Computed values

Calculations on MoOCl4 adsorbed on amorphous Al2O3 with 7.2 OH per nm² (coverage 0.90 per nm², intact) with HSE06-D3//r2SCAN+rVV10 (remark: not checked against measurements; one small patch, and a learned potential made the glass; the surface is metastable, as it has a lower form) yield an adsorbate binding energy E_b (more negative = stronger binding) of -1.71 eV.
Calculations on HF adsorbed on bare InP(110) (coverage 0.68 per nm², intact) with r2SCAN+rVV10 (remark: this method missed its lab check) yield an adsorbate binding energy E_b (more negative = stronger binding) of -0.68 eV.
Calculations on Hf(MeCp)2Me(OMe) adsorbed on bare Cu(111) (coverage 0.67 per nm², intact) with r2SCAN+rVV10 (remark: this method missed its lab check) yield an adsorbate binding energy E_b (more negative = stronger binding) of -1.19 eV.
With HSE06-D3//r2SCAN+rVV10, we obtain for H2O2 on fluorinated β-phase Ga2O3(010) with terminal and bridging F densities of 2.9 and 8.7 nm⁻² (non-dissociative adsorption, θ = 0.73 nm⁻²) (remark: not checked against measurements; the surface is metastable, as it has a lower form; a bond of the surface opens) an adsorbate binding energy E_b (more negative = stronger binding) of -1.41 eV.
With r2SCAN+rVV10, we obtain for adsorbed C2H4 on TMS-capped α-cristobalite SiO2(101), 2.4 O-TMS/nm² and 2.4 OH/nm² (non-dissociative adsorption, θ = 0.61 nm⁻²) (remark: not checked against measurements; one of several forms of this termination) an adsorbate binding energy E_b (more negative = stronger binding) of -0.33 eV.
With rev-vdW-DF2, we obtain for Ru(EtCp)(dmpd) adsorbed on Ru(0001) precovered with 3.8 NH per nm² (1.59 nm² cell, dmpd: 2,4-dimethylpentadienyl) (remark: this method missed its lab check on clean surfaces) an adsorption energy ΔE_ads (exothermic negative) of -0.91 eV and a weakening of adsorption relative to the clean surface (positive if weaker) of 0.59 eV.
With rev-vdW-DF2, we obtain for adsorbed Al(CH3)3 on Al-terminated RuAl(100) carrying 16.7 pre-adsorbed F per nm² (1.07 nm² surface supercell) (remark: this method missed its lab check on clean surfaces; the surface itself rearranges; an adsorbed state may be short-lived) an adsorption energy ΔE_ads (exothermic negative) of -0.42 eV.
Calculations on SiMe3(NEt2) adsorbed on bare TiN(100) (coverage 0.86 per nm², intact) with vdW-DF2 (remark: the same calculation in r2SCAN+rVV10 missed its lab check) yield an adsorbate binding energy E_b (more negative = stronger binding) of -0.65 eV.
With ωB97M-V//r2SCAN+rVV10, we obtain for Si(100)-(2×1) with one F on each dimer atom and adsorbed SiCl4 (non-dissociative adsorption, θ = 0.85 nm⁻²) (remark: not checked against measurements) an adsorbate binding energy E_b (more negative = stronger binding) of -0.37 eV.
With r2SCAN+rVV10//rev-vdW-DF2, we obtain for AlBr2Cl adspecies on the Al termination of Al3Ti(110) (remark: the same calculation in rev-vdW-DF2 missed its lab check) an adsorption energy ΔE_ads (exothermic negative) of -2.23 eV and a formation energy relative to Al(s), HBr(g), HCl(g) and H2(g) of -5.35 eV.
With rev-vdW-DF2, we obtain for Hf(NEtMe)4 adsorbed on bare Pt(111) (non-dissociative adsorption, θ = 0.60 nm⁻²) (remark: the same calculation in r2SCAN+rVV10 missed its lab check) an adsorbate binding energy E_b (more negative = stronger binding) of -3.56 eV.
Calculations on N adatom on clean Co(0001) (1.19/nm² coverage) with rev-vdW-DF2 (remark: the same calculation in r2SCAN+rVV10 missed its lab check) yield an adsorbate binding energy E_b (more negative = stronger binding) of -5.46 eV and an adsorption energy E_ads, with ½ E(N2) as the adsorbate reference of -0.30 eV.